Relaxed structures from a DFT study of Hf(cyclo[CCHCHCHCH])Cl adsorbed on Hf/N-terminated HfN(100)

They can include metastable forms and reference structures, such as a clean host or a free molecule. Learned potentials proposed many of the starting structures, and made any amorphous part.

A slab (C5ClH4Hf41N40), relaxed in rev-vdW-DF2 with the first 40 atoms held:
91
Lattice="10.1277 0 0 0 10.1277 0 0 0 25" pbc="T T F"
N 0.01 0 6
Hf 5.074 0 6
N 3.048 1.013 6
Hf 8.112 1.013 6
Hf 1.023 2.026 6
N 6.087 2.026 6
Hf 4.061 3.038 6
N 9.125 3.038 6
N 2.035 4.051 6
Hf 7.099 4.051 6
Hf 0.01 5.064 6
N 5.074 5.064 6
Hf 3.048 6.077 6
N 8.112 6.077 6
N 1.023 7.089 6
Hf 6.087 7.089 6
N 4.061 8.102 6
Hf 9.125 8.102 6
Hf 2.035 9.115 6
N 7.099 9.115 6
Hf 0.01 0 8.265
N 5.074 0 8.265
Hf 3.048 1.013 8.265
N 8.112 1.013 8.265
N 1.023 2.026 8.265
Hf 6.087 2.026 8.265
N 4.061 3.038 8.265
Hf 9.125 3.038 8.265
Hf 2.035 4.051 8.265
N 7.099 4.051 8.265
N 0.01 5.064 8.265
Hf 5.074 5.064 8.265
N 3.048 6.077 8.265
Hf 8.112 6.077 8.265
Hf 1.023 7.089 8.265
N 6.087 7.089 8.265
Hf 4.061 8.102 8.265
N 9.125 8.102 8.265
N 2.035 9.115 8.265
Hf 7.099 9.115 8.265
Hf 5.084 0.021 10.515
Hf 8.095 1.045 10.524
Hf 1.01 2.036 10.524
Hf 4.095 3.041 10.527
Hf 10.112 5.053 10.523
Hf 3.062 6.064 10.522
N 8.108 6.069 10.549
Hf 6.093 7.061 10.522
Hf 9.114 8.086 10.525
Hf 2.035 9.117 10.514
N 3.046 1.017 10.56
N 6.088 2.026 10.55
N 9.119 3.041 10.572
N 2.038 4.05 10.562
Hf 7.096 4.044 10.646
N 5.078 5.058 10.572
N 1.025 7.084 10.556
N 4.066 8.105 10.557
N 7.098 9.115 10.558
N 0.001 10.126 10.558
Hf 3.031 1.008 12.705
Hf 2.034 4.052 12.705
Hf 1.033 7.091 12.701
Hf 4.053 8.116 12.7
Hf 7.1 9.107 12.698
Hf 0.016 10.111 12.7
N 8.124 0.99 12.798
N 4.04 3.03 12.802
Hf 9.193 3.014 12.817
N 0.034 5.072 12.798
Hf 5.015 5.106 12.817
Hf 8.145 6.138 12.794
N 6.07 7.114 12.798
N 9.142 8.138 12.815
N 2.036 9.113 12.843
N 5.056 10.096 12.795
N 1.037 2.02 12.862
Hf 6.05 1.953 12.903
N 7.101 4.051 12.863
N 3.034 6.083 12.861
Hf 7.127 4.102 14.977
C 6.092 2.03 15.175
Cl 8.21 6.268 15.46
H 8.159 1.28 15.687
H 4.252 3.233 15.692
C 7.305 1.899 15.955
C 5.26 2.921 15.958
C 7.213 2.687 17.136
C 5.948 3.319 17.137
H 7.979 2.795 17.902
H 5.576 3.997 17.905

A slab (C5ClH4Hf41N40), relaxed in rev-vdW-DF2 with the first 40 atoms held:
91
Lattice="10.1277 0 0 0 10.1277 0 0 0 25" pbc="T T F"
N 0.01 0 6
Hf 5.074 0 6
N 3.048 1.013 6
Hf 8.112 1.013 6
Hf 1.023 2.026 6
N 6.087 2.026 6
Hf 4.061 3.038 6
N 9.125 3.038 6
N 2.035 4.051 6
Hf 7.099 4.051 6
Hf 0.01 5.064 6
N 5.074 5.064 6
Hf 3.048 6.077 6
N 8.112 6.077 6
N 1.023 7.089 6
Hf 6.087 7.089 6
N 4.061 8.102 6
Hf 9.125 8.102 6
Hf 2.035 9.115 6
N 7.099 9.115 6
Hf 0.01 0 8.265
N 5.074 0 8.265
Hf 3.048 1.013 8.265
N 8.112 1.013 8.265
N 1.023 2.026 8.265
Hf 6.087 2.026 8.265
N 4.061 3.038 8.265
Hf 9.125 3.038 8.265
Hf 2.035 4.051 8.265
N 7.099 4.051 8.265
N 0.01 5.064 8.265
Hf 5.074 5.064 8.265
N 3.048 6.077 8.265
Hf 8.112 6.077 8.265
Hf 1.023 7.089 8.265
N 6.087 7.089 8.265
Hf 4.061 8.102 8.265
N 9.125 8.102 8.265
N 2.035 9.115 8.265
Hf 7.099 9.115 8.265
Hf 8.115 1.013 10.52
Hf 1.04 2.045 10.517
Hf 4.045 3.066 10.53
Hf 7.086 4.06 10.518
Hf 0.047 5.062 10.504
Hf 6.05 7.089 10.519
Hf 9.137 8.102 10.521
Hf 2.046 9.097 10.519
Hf 5.066 10.117 10.519
N 0.018 0.007 10.555
N 3.05 1.017 10.569
N 6.08 2.025 10.559
N 9.126 3.047 10.562
N 2.038 4.051 10.579
N 5.071 5.065 10.559
Hf 3.05 6.067 10.636
N 8.118 6.079 10.555
N 1.031 7.09 10.595
N 4.05 8.096 10.581
N 7.098 9.111 10.559
Hf 0.007 0.011 12.695
Hf 3.05 1.016 12.714
Hf 6.099 2.018 12.701
Hf 9.115 3.032 12.7
N 10.11 5.065 12.713
Hf 8.104 6.081 12.682
Hf 7.114 9.124 12.708
N 1.017 2.004 12.824
N 4.064 3.012 12.816
N 7.139 4.042 12.797
Hf 5.132 5.045 12.81
N 3.049 6.074 12.836
Hf 1.004 7.111 12.82
N 6.12 7.11 12.778
N 9.122 8.106 12.848
Hf 4.08 8.178 12.835
N 2.018 9.161 12.78
N 5.086 0.023 12.851
N 8.115 1.019 12.854
Hf 1.998 4.013 12.942
H 0.065 6.317 14.818
Hf 3.27 6.135 14.982
C 1.529 4.589 15.144
C 0.963 5.938 15.337
Cl 5.469 5.109 15.446
C 2.264 4.367 16.361
H 2.879 3.487 16.555
C 1.414 6.489 16.589
H 1.135 7.453 17.008
C 2.198 5.493 17.223
H 2.7 5.599 18.184
